DFT results

Ag₂CuIn [P6̄m2], at 4 GPa
functional: LDA
remark: doubtful
average DOS within approximately ±0.2 eV of the Fermi level: 0.222 states/eV per atom

Zr₂NiZnAl₂ [C2/m], -2% biaxial strain in the (001) plane
functional: PBEsol
calculated band gap: 0.0 eV

Cr₂GaAs [P2₁], +6.75% shear strain between [100] and [010]
functional: r²SCAN
average DOS within approximately ±0.2 eV of the Fermi level: 0.697 states/eV per atom
spin polarization near E_F: 17.24 %
largest local spin magnetic moment μ_spin: 2.069 μ_B

TaTiO₄ [Cmmm]
functional: r²SCAN
E_form: -3.2 eV per atom